Computed values

GeSiSn2Te8 (space group #111)
functional: revPBE
density of electronic states g(E) within roughly 0.4 eV on either side of the Fermi level: 0.607 states/eV per atom

C6Ta4WZr (space group #156)
functional: PBE
density of electronic states g(E) within roughly 0.4 eV on either side of the Fermi level: 0.322 states/eV per atom

N3NbTi2 (space group #12), +2.4% [010]/[100] shear strain
functional: revPBE
density of electronic states g(E) within roughly 0.4 eV on either side of the Fermi level: 0.420 states/eV per atom

NiSe2 (space group Pa-3)
functional: r2SCAN
density of electronic states g(E) within roughly 0.4 eV on either side of the Fermi level: 0.595 states/eV per atom

Ag2AuCu2In7 (space group #3), biaxially strained by -1% in the (001) plane
functional: r2SCAN+D3(BJ)
density of electronic states g(E) within roughly 0.4 eV on either side of the Fermi level: 0.343 states/eV per atom

CuNi2O4 (space group #227)
functional: LDA
remark: doubtful: a missing or small moment may come from starting with too little spin, or none
density of electronic states g(E) within roughly 0.4 eV on either side of the Fermi level: 0.582 states/eV per atom

PdSe2 (space group #205), starting from the pyrite prototype
functional: r2SCAN+rVV10
density of electronic states g(E) within roughly 0.4 eV on either side of the Fermi level: 0.538 states/eV per atom
Hill shear modulus: 18.62 GPa
aggregate Young's modulus Y (VRH): 52.54 GPa
C11: 110.9 GPa
C12: 91.41 GPa
C44: 28.69 GPa

C4Fe2Ge (space group #227)
functional: optB88-vdW
density of electronic states g(E) within roughly 0.4 eV on either side of the Fermi level: 0.602 states/eV per atom
near-EF spin polarization: -7.45 %
largest local magnetic moment (spin contribution): 1.413 μ_B